Calculated properties

formula & space group & theory & electron mass (in the ab plane) [m_e] & electron mass (along c) [m_e] \\
\hline
Ba5Re3O15Cl & P63cm & DFT (r2SCAN) & 35 & 29 \\